tetragonal strontium disilicide, +2.4% strain along the [001] axis, no transverse cell relaxation by r²SCAN → near-Fermi-level density of states (DOS, window half-width ≈ 0.2 eV) 0.290 states/eV per atom, strain energy per atom 5.947 meV/atom, uniaxial stress (tension positive) 3.499 GPa
In8Te3Se3S2 (Pm) by HSE06@PBE → calculated Eg (direct) 0.901 eV